Compound, Space group, System, Theory, Remark, Result
Ta2Ru, C2/m, uniaxial strain ∥ [100]: -2.4%, r2SCAN, -, a-axis lattice constant 9.994 Å; cell length b 3.211 Å; length of lattice vector c 6.533 Å; mass density 15.63 g/cm³; average nearest-neighbour interatomic distance 2.691 Å; distance from ruthenium to the closest atom in its first coordination shell 2.691 Å
C14H16Cu2N8S4, P-1, under 1.5 GPa, r²SCAN+D3(BJ), -, longest C bond length in the first coordination shell 1.436 Å; ΔV/V -7.798 %
TaNi, Pm-3m, at the lattice parameters of TaCu, HISS, -, calculated electronic band gap 0.0 eV
C6H6B2F2O4, P-1, -, r²SCAN+D4, -, calculated lowest direct bandgap 3.155 eV
Cs5AuO2S, P4/mmm, -, B1WC, -, calculated electronic band gap 2.5 eV
Mn4PdAl5, P4/mmm, -, MVS, -, calculated electronic band gap 0.0 eV
CuInSb, I4mm, -, RPA@r²SCAN, -, E_f 0.1 eV atom⁻¹
cadmium cyanamide, P63/mmc, -, LDA, doubtful, reciprocal of the direction-averaged inverse hole effective mass 1.265 mₑ